Computed values

Compound & System & Functional & Remark & ³¹P HFC A_xx (principal value of smallest magnitude) [MHz] & ³¹P hyperfine parameter A_yy (principal value of intermediate magnitude) [MHz] & Largest-magnitude eigenvalue of A(³¹P) [MHz] \\
\hline
GaP & Sb-for-Ga substitution, charge -1, spin 1/2, about C3v symmetry, nucleus: P with 4 Ga at 2.36 to 2.37 Å, 6.65 Å from the atom with the most spin, mean of 3 alike & HSE & the isotropic part lacks core polarization & 27.7 & 28.9 & 35.0 \\